formula	space group	case	method	result
GaMo4Se8	F-43m	(311) surface	r2SCAN meta-GGA	specific surface energy 0.6 J/m2
TiCuSiAs	P4/nmm	-	r2SCAN meta-GGA	formation energy per atom -0.5 eV atom⁻¹